Q: What does HSE06 hybrid DFT give for Ca₂Fe₂TaN₅ in P2₁?
A: The net magnetization is 0.00 μB per atom.

Task: estimate the r2SCAN+rVV10 result for Cr₂RuSb₆ in Pbca.
Answer: net magnetization 0.69 μB per atom